DFT results

With GGA-PBE, we obtain for Cs6O2ICl (No. 187) a cell volume per atom of 41.3 Å3/atom.
With GFN1-xTB (tight binding), we obtain for 8H-SiC (P63mc) (+3% biaxial strain in the (10-10) plane, other dimensions held) an orientationally averaged effective hole mass (harmonic average) of 0.912 m_e, a strain energy per atom of 30.20 meV atom⁻¹ and a mean biaxial stress (tension positive) of 13.43 GPa. Experiment gives SiC (6H, P63mc) a hole mass of 1 m_e (p-type, Hall measurements).
Calculations on MgVO2S (No. 123) with MACE-MPA-0 (machine-learned potential) yield a lowest Γ-point phonon frequency excluding acoustic modes (imaginary reported as negative) of -226.3 cm^-1.
Calculations on α-Ti (P63/mmc) (+3.6% shear strain between [0001] and [1-100]) with GFN1-xTB (tight binding) yield a strain energy per atom of 3.336 meV atom⁻¹ and a tangential stress of 1.652 GPa.
Calculations on sodium scandium tetrafluoride (No. 174) with rSCAN yield a calculated bandgap energy of 6.59 eV.
Calculations on In2NAs (No. 115) with PET-MAD-S 1.6 (machine-learned potential) yield an arithmetic mean of the Voigt and Reuss shear moduli of 34.09 GPa, a modulus of elasticity (Hill average) of 90.48 GPa, a second-order elastic constant C11 of 147.0 GPa, a second-order elastic constant C12 of 48.40 GPa, a second-order elastic constant C13 of 72.81 GPa and a second-order elastic constant C33 of 105.1 GPa.
Calculations on SnHfO4 (No. 65) (at the lattice parameters of SnGeO4) with GGA-PBE yield a lowest Γ-point phonon frequency excluding acoustic modes (imaginary reported as negative) of -127.3 cm^-1.
Calculations on TaSiGe2 (P-4m2) with revPBE yield a formation energy from the elements of 0.68 eV/atom.